Computed values

Formula, Case, Functional, Result
β-Si3N4(0001) with 6.0 NH2 and 6.0 NH per nm², "reaction N-Zr(C5H5)(NMe2)2* + N2H4 → N-Zr(C5H5)(NMe2)(NHNH2)* + HNMe2 (co-reactant's ligand exchange; following N-H* + ZrCp(NMe2)3 → N-Zr(C5H5)(NMe2)2* + HNMe2; the grafted Zr is bonded to one NH of the surface), 1.50 nm² cell", r2SCAN+rVV10, computed thin-slab band gap including surface states before the reaction 3.57 eV; computed gap between the highest occupied and lowest unoccupied levels of the thin slab at the transition state (surface states included) 2.97 eV
low-cristobalite SiO2(101) carrying 4.9 single (Q³) SiOH groups per 100 Å², "reaction O-H* + In(NMe2)3 → O-In(NMe2)2* + HNMe2 (first ligand exchange), periodic cell with a 1.63 nm² cross section", r2SCAN+rVV10, computed thin-slab band gap including surface states before the reaction 6.71 eV